First-principles data

Formula, Symmetry, System, Functional, Result
cubic Hf3N4, I-43d, +3% biaxial strain in the (110) plane, rMS-RPBEl, E_strain 19.91 meV atom⁻¹; mean biaxial stress (tension positive) 8.959 GPa
RuCo₂NiAl₄, P4/mmm, under biaxial strain of -2.4% in the (100) plane, SevenNet-0 (machine-learned potential), E_strain 6.294 meV atom⁻¹; mean biaxial stress (tension positive) -3.477 GPa
CuCrO2, P63/mmc, +1.5% biaxial strain in the (0001) plane, rigid-ion Morse (force field), E_strain 4.673 meV atom⁻¹; mean biaxial stress (tension positive) 4.317 GPa
CeBiTe, P4/nmm, under biaxial strain of -1.5% in the (100) plane, MACE-MPA-0 (machine-learned potential), E_strain 3.319 meV atom⁻¹; mean biaxial stress (tension positive) -1.125 GPa
vacancy-ordered double perovskite cesium hexachloroplatinate, Fm3̄m, -0.8% strain applied along the [110] axis, PET-MAD-S 1.6 (machine-learned potential), E_strain 0.134 meV atom⁻¹; applied uniaxial stress (σ > 0 for tension) -0.163 GPa
SrHg2Ga2, P4/nmm, +1% biaxial strain in the (110) plane, DFT (r2SCAN), E_strain 1.387 meV atom⁻¹; mean biaxial stress (tension positive) 0.980 GPa
AgIn₂F₇, R3̄m, -2.25% strain applied along the [0001] axis, DFT (PBEsol), E_strain 2.430 meV atom⁻¹; applied uniaxial stress (σ > 0 for tension) -2.544 GPa
Ge₃SnSe₂Te₂, P4mm, -1.6% strain applied along the [110] axis, DFT (r2SCAN), E_strain 3.435 meV atom⁻¹; applied uniaxial stress (σ > 0 for tension) -2.471 GPa
HfZrSn₂S₈, C2/m, under biaxial strain of -2.4% in the (001) plane, SevenNet-l3i5 (machine-learned potential), E_strain 7.196 meV atom⁻¹; mean biaxial stress (tension positive) -2.093 GPa
CoPt₂Ni₃Si₆, P4mm, +1% strain applied along the [110] axis, MACE-MPA-0 (machine-learned potential), E_strain 0.882 meV atom⁻¹; applied uniaxial stress (σ > 0 for tension) 2.224 GPa
silicon tetrafluoride (SiF₄), C2/c, "ε_biax = +2% in the (001) plane, all other strains zero", r²SCAN+D3(BJ), E_strain 0.819 meV atom⁻¹; mean biaxial stress (tension positive) 0.446 GPa
monoclinic tungsten diphosphide, -, under +2.25% shear between [010] and [100], SevenNet-l3i5 (machine-learned potential), E_strain 1.318 meV atom⁻¹; shear component of the stress tensor 1.253 GPa